Relaxed structures from a DFT study of these cases:
- a (111) superlattice of rock-salt MgO and BeO; 1 and 1 cation planes in turn, stress-free
- wurtzite BeO; stress-free

They can include metastable forms, forms that only their symmetry keeps from distorting, and reference structures, such as a clean host or a free molecule. Many lattices were held, and may come from another functional. Learned potentials proposed many of the starting structures, and made any amorphous part.

A crystal, started in the rock salt structure (BeMgO2), relaxed in PBEsol with the lattice free:
{"group": "R32", "cell": {"a": 5.647, "c": 13.641}, "sites": [["Be", "3b", 0, 0, 0.5], ["Be", "9e", 0, 0.4344, 0.5], ["Mg", "3a", 0, 0, 0], ["Mg", "9d", 0, 0.5149, 0], ["O", "6c", 0, 0, 0.2373], ["O", "18f", 0.009, 0.4896, 0.2446]]}

A crystal, started in the rock salt structure (BeMgO2), relaxed in r2SCAN+rVV10 with the lattice free:
{"group": "R3", "cell": {"a": 5.668, "c": 13.631}, "sites": [["Be", "3a", 0, 0, 0.5167], ["Be", "9b", 0.0992, 0.3505, 0.8316], ["Mg", "3a", 0, 0, 0.9938], ["Mg", "9b", 0.0002, 0.5165, 0.0036], ["O", "3a", 0, 0, 0.2363], ["O", "3a", 0, 0, 0.7623], ["O", "9b", 0.0003, 0.4865, 0.7514], ["O", "9b", 0.0202, 0.4887, 0.2438]]}

A crystal, started in the rock salt structure (4 Be, 4 Mg and 8 O atoms), relaxed in r2SCAN+rVV10 with the lattice free:
16
Lattice="4.3969 3.3389 0.1416 4.8418 -0.2867 4.7496 4.2494 0.0075 -4.1614" pbc="T T T"
O 3.976 0.305 -2.36
O 6.894 1.241 -1.823
Mg 8.916 1.802 -1.656
Be 11.244 3.106 -1.075
O 1.966 0.224 -0.16
Mg 6.684 1.707 0.3
O 8.711 1.787 0.39
O 4.493 1.258 0.499
O 11.115 3.058 0.516
Be 2.902 0.993 0.74
Be 9.488 3.079 0.864
Be 8.571 1.518 2.133
O 6.78 1.799 2.306
Mg 6.897 -0.272 2.632
O 9.271 2.872 2.662
Mg 9.238 3.053 4.761

A crystal, started in the rock salt structure (4 Be, 4 Mg and 8 O atoms), loosely relaxed in PBEsol with the lattice free:
16
Lattice="4.7452 5.2394 -0.4116 4.1593 0.1289 3.4646 4.5778 0.6274 -3.8379" pbc="T T T"
Be 6.295 1.891 -2.853
O 7.174 2.844 -2.057
Mg 7.133 4.839 -2.105
Be 4.092 2.318 -1.496
O 9.168 4.705 -1.408
Be 10.748 4.572 -1.324
O 11.626 5.53 -0.531
O 4.906 2.707 -0.27
Mg 4.865 4.705 -0.321
Mg 6.841 2.285 -0.167
Be 8.544 5.003 0.029
O 6.961 5.117 -0.04
O 8.874 2.151 0.532
O 9.356 5.39 1.256
Mg 4.572 2.147 1.616
O 6.668 2.559 1.902

A crystal, started in the rock salt structure (BeMgO2), relaxed in PBEsol with the lattice free:
{"group": "R-3m", "cell": {"a": 2.78, "c": 13.626}, "sites": [["Be", "3b", 0, 0, 0.5], ["Mg", "3a", 0, 0, 0], ["O", "6c", 0, 0, 0.2414]]}
